DFT results

| crystal | system | functional | remark | result |
|---|---|---|---|---|
| aqueous conversion of [Hf(HPO4)(OH)2(H2O)3] (pentagonal bipyramidal, singlet, ligand bound by 2 phosphoryl O, protonated at phosphoryl O) to [Hf(H2PO4)(OH)3(H2O)2] (octahedral, singlet, ligand bound by 1 phosphoryl O, protonated at phosphoryl O ×2) | balanced by liquid water; ligand, in any protonation state: phosphate | ωB97M-V/SMD//B3LYP-D4 with 12 explicit outer waters and a learned potential's vibrations | not checked against measurements; unsure by about 10 kJ/mol | Gibbs energy change under standard-state conditions at 25 °C 15.0 kJ/mol |
| InGaZnO4 (amorphous, bare surface) | surface In atom (bonded to 5 O; 3.6 Å below the adsorbate-free surface's top heavy atom) beside reacted (3-dimethylaminopropyl)dimethylindium (split into C6H15InN (on O) and CH3 (on In)), coverage 0.86 per nm² | r2SCAN ΔSCF on r2SCAN+rVV10 geometries | its lab check passed, but had no case like this; one small patch, and a learned potential made the glass; its calibration, in a metal, may not carry over; other products may be lower | indium 3d5/2 ionisation energy referred to the adsorbate-free surface's vacuum level after calibration against a single measured line 450.41 eV |
| amorphous Si3N4 surface with 4.3 NH2 nm⁻² and 4.3 NH nm⁻² | reaction [C2H2N3]* + HfCp(NMe2)3 → NMe2* + [C2H2N3]Hf(C5H5)(NMe2)2 (HfCp(NMe2)3 = (cyclopentadienyl)tris(dimethylamido)hafnium) at a full inhibitor layer of 1,2,4-triazole (bound by triazole + NH2* → C2H2N3* + NH3; 3.4 per nm²), less one molecule per cell,, 1.16 nm² cell | optB88-vdW//r2SCAN+rVV10 | not checked against measurements; its edge-sharing tetrahedra may be unusually reactive; one patch of a glass that a learned potential made; the slab has a lower form | reaction energy before product desorption, relative to the separated reactants -1.51 eV; net reaction energy with reactants and products at infinite separation -0.71 eV |
| hydrogen-terminated Ge(111) surface | reaction SnH4(g) + H* → SnH3* + H2(g) (exchange with a surface group; the two bonds swap partners) at a surface Ge atom, 1.25 nm² cell | r2SCAN+rVV10 | - | ΔZPE‡ (transition state minus adsorbed state) -0.06 eV; ΔE_ZPE of the TS with respect to the separated reactants -0.03 eV; ΔZPE_ads before reaction 0.03 eV |
| dissociation of gaseous TaCl5(CO) into TaCl5 and CO | - | ωB97M-V//ωB97X-D3(BJ) | not checked against measurements | dissociation energy at 0 K 0.37 eV |
| an isolated pair of neutral N and Au atoms | lowest electronic state found, relative to the separate atoms | scalar-relativistic MP2 | not checked against measurements | E_int at R = 0.5 Å 858.5 eV; E_int at R = 0.6 Å 473.0 eV; E_int at R = 0.7 Å 265.1 eV; E_int at R = 0.8 Å 152.3 eV; E_int at R = 0.9 Å 89.32 eV; E_int at R = 1 Å 52.65 eV |
| gas-phase reaction HN(CH3)2 + Si(OH)(OSiH3)3 → H2O + Si(OSiH3)3(N(CH3)2) | second reactant: a molecular model of a lone silanol; surface modeled: silica | ωB97X-D3(BJ) | - | S(TS) − ΣS(isolated starting reactants) at 298 K and 1 bar for step 1 of 2 on the singlet path -233.3 J/(mol K); ΔZPE‡ relative to separated reactants (singlet path, step 1 of 2) 13.3 kJ/mol |
| surface reaction CH3CH2CH2C_ads → CH2CH2CH2C_ads + H_ads on single-crystal Ru(0001) | - | RPBE//rev-vdW-DF2 | - | barrier height from the adsorbed reactant to the transition state 0.90 eV |